Al2Ge2O7 (space group P21/c) | r2SCAN | static k value 9.4